vacancy-ordered double perovskite rubidium hexabromostannate (Fm3̄m) by BEEF-vdW → theoretical band gap 1.31 eV
WOCl₄ (tungsten oxytetrachloride) (I4) by HSEsol (remark: without LO-TO splitting) → highest Γ-point phonon frequency 865 cm-1
GdFe₃(BO₃)₄ (gadolinium iron borate) (R32), geometry optimized at the r²SCAN+U level by r2SCANh → theoretical smallest valence-to-conduction band separation at the same k-point 3.24 eV
LuFe₂O₄ (R3̄m) by HSEsol → spin moment of iron 3.66 Bohr magnetons